Calculated properties

Sc₂ZrTiCu₈ (#139), at the lattice parameters of Sc₂ZrTiAg₈; r2SCAN; N(E) within ~0.4 eV of EF 0.430 states/eV per atom; degree of spin polarisation around EF 9.90 %; max. atomic spin moment ms 0.986 Bohr magnetons